Formula; Space group; Method; Remark; Result
FeOCl (iron(III) oxychloride); #59; HSE06+D3; -; "ν of the strongest IR band at the HSE06 level 472 cm⁻¹; HSE06 integrated intensity of the strongest infrared band 980 km/mol per formula unit; total IR intensity per unit volume (HSE06) 39.66 km/mol per Å³; HSE06 IR intensity ratio I_max/ΣI 50 %; HSE06 maximum zone-center phonon frequency without the non-analytical term correction 666 cm⁻¹"
Y3CrO6; #148; HSE06; with a line 87% as strong at 365 cm⁻¹; ν of the strongest IR band at the HSE06 level 448 cm⁻¹